BLYP run on MoO2 (space group C2/m) finished: magnetic moment = 0.66 μB/atom
HLE17 run on Ir3Co4Rh (space group P4mm, #99) finished: average DOS within approximately ±0.2 eV of the Fermi level = 1.173 states/eV per atom, spin polarisation of the electronic states near the Fermi level = -39.24 %, highest spin magnetic moment among all atomic sites = 2.002 Bohr magnetons
HSE run on CuGaTeS (space group Cc, #9) finished: theoretical direct band gap = 1.707 eV
PET-OMat-S (machine-learned potential) run on VNi3 (space group P63/mmc, #194) (remark: without LO-TO splitting) finished: highest-frequency Γ mode without LO–TO splitting = 289 cm⁻¹